AM05 run on rhombohedral BiAlO3 (space group No. 161) finished: calculated energy gap = 2.8 eV
PBE+D3(BJ) run on WVSe4 (space group P-3m1) finished: density of states within about 0.4 eV of the Fermi energy = 0.277 states/eV per atom, spin polarization ratio near the Fermi energy = -19.14 %, largest on-site spin moment = 0.845 Bohr magnetons
LDA run on 2H-germanium carbide, wurtzite-type initial configuration finished: calculated energy gap = 2.3 eV
LDA run on ordered NbSnS2.5Se1.5 (space group No. 8) finished: calculated energy gap = 0.0 eV
LDA run on Na3Pb2 (space group C2/m), +1.5% shear strain between [001] and [010] finished: ⟨d_NN⟩ = 3.248 Å, d_min(Pb–first shell) = 3.234 Å, d_max from Pb to its first coordination shell = 3.543 Å
PBE run on CoSb2Te4, 2D slab finished: WF = 4.1 eV
PBE run on Ti (space group P6/mmm) finished: density of states within about 0.2 eV of the Fermi energy = 0.980 states/eV per atom, avg. Fermi velocity v_F = 2.209 10⁵ m/s
MACE-MPA-0 (machine-learned potential) run on Ti4CN3 (space group No. 65), +0.8% strain applied along the [001] axis finished: strain-induced change in total energy = 0.874 meV/atom, uniaxial normal stress (compression negative) = 3.630 GPa
LDA run on Cu2SeTe (space group P-6m2), -0.8% uniaxial strain along [0001] finished: mean atomic volume = 18 Å³ per atom
PBE run on ScSbSeTe2, sheet (remark: doubtful) finished: E_vac − E_VBM = 5.1 eV
EAM (force field) run on ZrTi (space group Pm-3m), at 15 GPa finished: mean atomic volume = 18 Å³ per atom
PBE run on ordered NbAs0.25P0.75 (space group No. 5), -3% strain applied along the [010] axis finished: d_max from Nb to its first coordination shell = 2.583 Å, avg. transverse strain ε_T = 0.778 %
rev-vdW-DF2 run on K2TlInO2Se2 (space group No. 25), +1.2% [100]/[001] shear strain finished: density of states within about 0.4 eV of the Fermi energy = 0.215 states/eV per atom
PBE run on Ta6Mn4Au5 (space group No. 58) finished: lattice constant a = 9.806 Å, unit-cell parameter b = 9.836 Å, cell length c = 5.207 Å
PBE run on BaSrMgReO6 (space group No. 216), +0.75% strain applied along the [001] axis finished: density ρ = 6.671 g/cm^3, ⟨d_NN⟩ = 2.141 Å, d_min(Mg–first shell) = 2.088 Å, d_max from Mg to its first coordination shell = 2.118 Å, avg. transverse strain ε_T = -0.217 %
PBE run on Na5AuO2S (space group P4/mmm), -1.6% biaxial strain in the (001) plane finished: mean atomic volume = 20 Å³ per atom